First-principles data

the InAs/In₀.₃₁₂₅Al₀.₆₈₇₅As₀.₃₇₅Sb₀.₆₂₅ heterojunction, strained to InAs (001) was studied in HSE06+SOC, where its conduction band step from the first layer to the second layer equals 1.18 eV, its valence band step from the second layer to the first layer equals -0.167 eV, its theoretical energy gap of the first layer equals 0.300 eV and its theoretical energy gap of the second layer equals 1.31 eV.
TlInO₂(OH)₂ [Pm, no. 6] was studied in HSE (remark: or more), where its minimum vertical separation between the two lowest conduction bands near the CBM (HSE06) equals 3 eV and its minimum direct CB1–CB2 splitting near the CBM (HSE06, up to 5 eV) equals 5.00 eV.
Mo (110) on top of rutile-structured TiO₂ (101) was studied in r2SCAN+rVV10 (remark: this method failed a lab check: a work of adhesion's change between two substrates), where its work of interfacial separation per unit area equals 2.50 J m⁻², its metal–substrate work of adhesion W_a (not exceeding 2σ_metal) equals 2.50 J m⁻² and its wetting angle equals 105 deg.
Ta(110) on Al-ended LiAlO2(101) (γ-LiAlO2 structure) was studied in r2SCAN+rVV10 with HSE06 band edges, where its n-type barrier height equals 2.60 eV.